Calculations on carbon dioxide-III [Cmce] with HSE06+D3 yield an E − E(Pa-3) of 6.98 meV atom⁻¹.